Compound, Symmetry, Functional, Volume [Å³/atom]
Cd₄ZnSe₅, I4̄, hybrid DFT (HSE06), 27.7